Computed values

Task: estimate the DFT (r2SCAN) result for BaSrMgTe3 [Cmcm].
Answer: volume 37.4 Å³ per atom

Q: What does hybrid DFT (HSE06) give for GaSnSbTe₄ [R3m]?
A: The density of states within about 0.2 eV of the Fermi level is 0.255 states/eV per atom.

Q: What does MACE-MPA-0 (machine-learned potential) give for YTiS [P4/nmm]?
A: The bulk modulus is 82 GPa.

Task: estimate the DFT (r2SCAN) result for Ti₆RhTe₂ [P-62m].
Answer: resistivity from phonons at 300 K (in the basal plane) 213.6 μΩ cm, resistivity from phonons at 300 K (along c) 36.90 μΩ cm, electron-phonon coupling constant λ 0.565 and electrons' mean free path at 300 K 2.505 nm

Task: estimate the DFT (PBEsol) result for Ti₃GeO₈ [P-4m2] (remark: doubtful: the cell and its end members may not have kept one structure).
Answer: energy of mixing from TiO2 and GeO2 in the Fd-3m structure -28.79 meV/atom

In the lab, CaO (Fm-3m) shows a = 4.8 Å (cF8) and a density of 3.32 g/cm³ (lime, cubic).
Task: estimate the DFT (r2SCAN) result for CaO (quicklime).
Answer: lattice constant a 4.809 Å, density 3.349 g/cm³, mean distance to the nearest neighbour 2.405 Å and mean distance from O to its 6 nearest neighbours 2.405 Å

Q: What does DFT (PBEsol) give for Li₂SrTiO₄ [I-42m]?
A: The volume is 11.9 Å³ per atom.

Q: What does DFT (PBEsol) give for La₂Al₂SeS₃ [Cm]?
A: The shear modulus (Hill average) is 42.27 GPa, the Young's modulus (Hill average) is 105.7 GPa, the highest zone-centre vibration of the computed cell is 379.1 cm⁻¹, the energy of mixing from LaAlSe2 and LaAlS2 in the Pm structure is 23.03 meV/atom, the Poisson's ratio (Hill average) is 0.250 and the longitudinal speed of sound in a polycrystal is 5.164 km/s.

Task: estimate the PET-OMat-S (machine-learned potential) result for Mg6Se4TeS [Cm].
Answer: formation energy -1.20 eV per atom

Q: What does DFT (PBEsol) give for Zr₄Ta₃TiGe₄ [I-42m]?
A: The bulk modulus is 158 GPa.

Task: estimate the MACE-MPA-0 (machine-learned potential) result for MgLaRhSi₂ [I-4m2].
Answer: bulk modulus 105 GPa

Q: What does DFT-LDA give for Mg3Sn3Zn2O8 [P4mm] (remark: doubtful)?
A: The hole mass (harmonic mean over directions) is 2.401 m_e.

Task: estimate the MACE-MPA-0+D3(BJ) (machine-learned potential) result for GaVO₄ (gallium vanadate) [I-4].
Answer: elastic constant C44 2.98 GPa, Poisson's ratio (Hill average) 0.242, longitudinal speed of sound in a polycrystal 2.943 km/s, transverse speed of sound in a polycrystal 1.718 km/s and elastic Debye temperature 208.8 K

Q: What does DFT (r2SCAN) give for Zr₂ZnAgIn₂ [P-6m2]?
A: The density is 8.085 g/cm³, the mean distance to the nearest neighbour is 2.833 Å, the mean distance from Ag to its 11 nearest neighbours is 3.023 Å and the mean distance from Zn to its 11 nearest neighbours is 3.021 Å.

Q: What does DFT (r2SCAN) give for K₄SSe [R-3m] (remark: doubtful)?
A: The hole mass (harmonic mean over directions) is 3.313 m_e.

Q: What does hybrid DFT (HSE06) give for Ga₃NP₂ [Pmm2]?
A: The computed smallest direct gap is 0.261 eV.